Compound & Space group & System & Method & Result \\
\hline
vacancy-ordered double perovskite Rb2PdBr6 & - & (110)-oriented surface, 3.6-Å-thick slab & DFT-HSE06 & mean NN distance 2.692 angstrom; film thickness measured between the outermost atomic centers 3.530 angstrom; minimum nearest-neighbour distance 2.477 angstrom \\
CaAuInGa & C2/m & (100) surface, 5.2 Å film & DFT-PBEsol & mean NN distance 2.784 angstrom; film thickness measured between the outermost atomic centers 3.545 angstrom; minimum nearest-neighbour distance 2.615 angstrom \\
Pt8Al intermetallic & No. 139 & (100)-oriented surface, 8.3-Å-thick slab & DFT-r2SCAN & mean NN distance 2.670 angstrom; film thickness measured between the outermost atomic centers 6.794 angstrom; minimum nearest-neighbour distance 2.629 angstrom \\
Y2RuNi & P4/mmm & (110) surface, 11.9 Å film & DFT-PBEsol & mean NN distance 2.802 angstrom; film thickness measured between the outermost atomic centers 9.600 angstrom; minimum nearest-neighbour distance 2.709 angstrom \\
CoNiCu2 intermetallic & No. 166 & (11-20)-oriented surface, 6.2-Å-thick slab & DFT-PBEsol & mean NN distance 2.378 angstrom; film thickness measured between the outermost atomic centers 4.907 angstrom; minimum nearest-neighbour distance 2.272 angstrom \\
Li2CdSiS4 & No. 82 & (100)-oriented surface, 8.4-Å-thick slab & DFT-HSE06 & mean NN distance 2.225 angstrom; film thickness measured between the outermost atomic centers 8.293 angstrom; minimum nearest-neighbour distance 2.092 angstrom \\
Sc2RuCo intermetallic & No. 123 & (110)-oriented surface, 11.1-Å-thick slab & DFT-r2SCAN & mean NN distance 2.648 angstrom; film thickness measured between the outermost atomic centers 8.877 angstrom; minimum nearest-neighbour distance 2.548 angstrom \\
Ba2LaAg6 intermetallic & - & (10-10) film, approximately 7 Å in thickness, {11-20}-oriented in the parent hexagonal frame, gold in place of the outermost silver & DFT-PBEsol & mean NN distance 2.876 angstrom; geometric thickness (center to center of the outermost atoms) 4.714 angstrom; nearest-neighbour distance from a substitution site to the rest of the slab 2.664 angstrom \\
PdNi2Al3 & P4/mmm & (110) surface, 6.2 Å film & DFT-r2SCAN & mean NN distance 2.467 angstrom; film thickness measured between the outermost atomic centers 4.251 angstrom; minimum nearest-neighbour distance 2.372 angstrom \\
CoPt2Cu2 intermetallic & No. 166 & (10-11)-oriented surface, 9.2-Å-thick slab & DFT-PBEsol & mean NN distance 2.495 angstrom; film thickness measured between the outermost atomic centers 8.597 angstrom; minimum nearest-neighbour distance 2.434 angstrom \\
Rh4CuAl5 & P4/mmm & (101) surface, 11.6 Å film & DFT-r2SCAN & mean NN distance 2.502 angstrom; film thickness measured between the outermost atomic centers 10.96 angstrom; minimum nearest-neighbour distance 2.430 angstrom \\
PrAsO4 & I41/a & (001) surface, 11.5 Å film & DFT-PBEsol & mean NN distance 1.823 angstrom; film thickness measured between the outermost atomic centers 10.35 angstrom; minimum nearest-neighbour distance 1.691 angstrom \\